First-principles data

PET-OMat-S (machine-learned potential) gives Y3ScGeBiS2 [#6] a K0 of 67 GPa.
r2SCAN gives NbAlCa2O6 [#225] a K0 of 192 GPa.